Computed values

[PBEsol] wurtzite ZnO with Mg on 50% of the cation sites, with the dopants filling whole columns along c, stress-free, Zn24Mg24O48 cell (remark: not checked against measurements): a = 3.255 Å, unit-cell edge c = 5.156 Å
[PBEsol] wurtzite ZnO with Hf on 4.17% of the cation sites and compensating vacancies on 4.17% of the cation sites, stress-free, one quasi-random Zn44Hf2O48 cell (remark: not checked against measurements): a = 3.249 Å, unit-cell edge c = 5.160 Å